## hydroxylated monoclinic HfO2(-111), with 2.3 terminal OH and 2.3 bridging OH per nm², band of the O-H stretch of OH bonded to Hf (one mode per cell) at the reacting site before the step OH* + CF3COOH → O2CCF3* + H2O, 1.3 nm² cell
r²SCAN+rVV10 results
remark: not checked against measurements
IR band intensity per simulation cell (electric field along the surface normal): 13 km/mol

## (110)-oriented silicon with hydrogen surface termination outside the reaction site, band of the symmetric Ge-H stretch of GeH3 bonded to Ge (one mode per cell) at the reacting site before the step GeH3* → GeH* + H2(g) (at two bonded surface atoms (Ge-GeH3 and Ge-H)), 1.3 nm² per periodic cell
PBEsol results
remark: not checked against measurements
IR band intensity per simulation cell (electric field along the surface normal): 38 km/mol

## α-cristobalite SiO2(101) with 4.9 single silanols per nm², band of the wag of SiH2 bonded to two O (mixed with the Si-O stretch of OH bonded to Si; one mode per cell) at the reacting site after the step O-SiH2I* + H2O → O-SiH2(OH)* + HI (earlier: SiH2I2 binds at O-H and loses I as HI), 1.6 nm² cell
rev-vdW-DF2 results
remark: not checked against measurements; the product may have lower forms
IR band intensity per simulation cell (electric field along the surface normal): 1.7 km/mol

## β-Si₃N₄(0001) with NH₂ and NH coverages of 6.0 and 6.0 nm⁻², band of the symmetric N-H stretch of NH2 bonded to Hf and Si (one mode per cell) at the reacting site after the step N-H* + Hf(NMe2)4 → N-Hf(NMe2)3* + HNMe2, 1.5 nm² per periodic cell
rev-vdW-DF2 results
remark: not checked against measurements; the product may have lower forms
IR band intensity per simulation cell (electric field along the surface normal): 0.0 km/mol

## uncovered (0001) face of ruthenium, band of the in-plane vibration of H bonded to three Ru (the higher in wavenumber of 2 such; one mode per cell) at the reacting site before the step OMe* + H* → MeOH (earlier: MeOH dissociates at a bond to H), 1.0 nm² per periodic cell
rev-vdW-DF2 results
remark: not checked against measurements
IR band intensity per simulation cell (electric field along the surface normal): 0.1 km/mol

## (111) surface of germanium covered by hydrogen atoms, band of the symmetric As-H stretch of AsH2 bonded to Ge (one mode per cell) at the reacting site after the step AsH3(g) + H* → AsH2* + H2(g) (at a surface Ge atom), 1.2 nm² per periodic cell
rev-vdW-DF2 results
remark: not checked against measurements; the product may have lower forms
IR band intensity per simulation cell (electric field along the surface normal): 1.4 km/mol

## clean GaN(0001)-2×2 with Ga adatoms, band of the antisymmetric stretch of H bonded to two Ga (mixed with the symmetric stretch of H bonded to two Ga; one mode per cell) at the reacting site after the step H2O(g) → OH* + H* (at an adatom and the nearest rest atom (bare Ga and bare Ga)), 1.0 nm² per periodic cell
PBEsol results
remark: not checked against measurements; the product may have lower forms; rough, from few k-points
IR band intensity per simulation cell (sum over both field directions parallel to the surface): 600 km/mol

## hydroxylated α-Al2O3(0001), with 15.3 bridging OH per nm², band of the skeletal bend at CH bonded to two C and Hf (mixed with the skeletal bend at Hf bonded to six C and four O; bend of CH bonded to two C and Hf; the higher in wavenumber of 2 such; one mode per cell) at the reacting site after the step O-H* + Hf(MeCp)2Me(OMe) → O-Hf(MeCp)2(OMe)* + CH4, 1.4 nm² cell
PBEsol results
remark: not checked against measurements; the product may have lower forms; rough, from few k-points
IR band intensity per simulation cell (sum over both field directions parallel to the surface): 5.2 km/mol

## AlN(10-10), with one NH2 on each top Al and one H on each top N, band of the bend of NH bonded to three Al (the 4th highest in wavenumber of 4 such; one mode per cell) at the reacting site after the step N-H* + SiMe3(NMe2) → N-SiMe3* + HNMe2, 0.9 nm² cell
r²SCAN+rVV10 results
remark: not checked against measurements; the product may have lower forms
IR band intensity per simulation cell (electric field along the surface normal): 25 km/mol

## InP(100)-(2×2), ending in P dimers with one H each, band of the bend of PH bonded to two In and P (the higher in wavenumber of 2 such; 4 modes per cell), 1.4 nm² per periodic cell
rev-vdW-DF2 results
remark: not checked against measurements
IR band intensity per simulation cell (electric field along the surface normal): 1.0 km/mol

## hydroxylated m-ZrO₂(1̄11) with 4.5 bridging OH/nm², band of the Si-O stretch of O bonded to Si and two Zr (mixed with the skeletal bend at Si bonded to three C and O; one mode per cell) at the reacting site after the step O-H* + SiMe3(NMe2) → O-SiMe3* + HNMe2, 1.3 nm² per periodic cell
PBEsol results
remark: not checked against measurements; the product may have lower forms
IR band intensity per simulation cell (electric field along the surface normal): 200 km/mol